Calculated properties

GGA-PBEsol predicts that tetragonal Ba2OsP2 (I4/mmm) (at 4 GPa) (remark: doubtful: the average over energy may be far from the value at the Fermi level itself, and can even change the other way) has a density of states within about 0.2 eV of the Fermi level of 0.471 states/eV per atom and a spin polarisation near the Fermi level of -29.10 %.
r²SCAN gives rhombohedral FrK2Au3Sb2 (R-3m) (remark: doubtful) a mean electron mass of 0.26 electron masses.
r²SCAN predicts that monoclinic ordered AgBS0.5Se1.5 (C2) (C2 order with 33% unlike pairs) has an energy relative to the C2 order with 50% unlike pairs of 3.332 meV/atom.
rMS-RPBEl gives ScVCu4Ga2 (P4/mmm) (remark: not the ground state) a net moment of 0.31 μB per atom.
DFT-LDA predicts that triclinic C14H6Br2O2 (P-1) (at 4 GPa) (remark: doubtful) has a hole mass (harmonic mean over directions) of 3.179 m_e.
r2SCAN+D3(BJ) predicts that monoclinic CaClI (C2/m) has a bulk modulus of 15 GPa.
r²SCAN predicts that tetragonal In2BAs3 (I4/mmm) has an energy of formation of 0.43 eV per atom.
PET-OMat-S (machine-learned potential) gives trigonal CuAuNiSn2 (P3m1) an energy of formation of -0.15 eV per atom.